{"compound": "monoclinic ZrO2", "space_group": "P21/c", "system": "C on O's site next to C on O's site, charge -2, on the O site with 4 Zr at 2.15 to 2.27 Å and the O site with 3 Zr at 2.05 to 2.16 Å", "method": "DFT-r2SCAN", "Bader charge of one Zr atom 2.0 Å from the defect center (lower value of the 2 types at that distance) [e]": 2.37, "Bader charge on a single Zr atom at 2.0 Å from the defect centre, the higher of 2 distinct values there [e]": 2.43, "Bader charge on a single Zr atom at 2.4 Å from the defect centre [e]": 2.53, "Bader charge on a single O atom at 2.7 Å from the defect centre [e]": -1.34, "Bader charge on a single O atom at 2.8 Å from the defect centre [e]": -1.36, "Bader charge on a single Zr atom at 2.9 Å from the defect centre [e]": 2.41}